At the EAM (force field) level, a (0 1 0) slab of Cu9Ag in C2/m (film 5.4 angstroms in thickness) shows a surface energy σ of 1.27 J/m2.
According to r²SCAN, CuAg in Cmmm has a formation energy of 0.08 eV/atom.
At the HSE level, Ni2CaO5 in Cmcm (remark: not the ground state) shows a highest spin magnetic moment among all atomic sites of 1.370 μ_B.
According to BEEF-vdW, a neutral Hf vacancy defect (VHf) (8-fold site) in Hf2STe3 in C2/m (supercell size: 36 atoms, reference: pure elements) (remark: doubtful: it includes the strain energy of another functional's geometry) has an energy of formation of 4.20 eV.
At the r2SCAN+rVV10+SOC level, a 2D sheet of InSbTe3 in Pnma (N = 3 layers) shows an electron effective mass of 0.48 m0.
According to HISS, a (1 1 0) slab of Bi2Ni in Pa-3 (film 9.2 angstroms in thickness) has a theoretical energy gap of 0.00 eV.
According to GGA-PBEsol, VBaO3 in R-3m (remark: doubtful: the k-mesh, or the interpolation on it, may be too coarse) has a spin polarisation in the vicinity of the Fermi level of 10.52 % and a highest spin magnetic moment among all atomic sites of 0.162 μ_B.
According to LDA+U, a Mn-for-Fe substitution (MnFe) in FeSO4F in C2/c (on 1 of 4 sublattice sites) (remark: not the ground state) has a total spin magnetic moment of the cell of 19 μ_B and a highest spin magnetic moment among all atomic sites of 4.197 μ_B.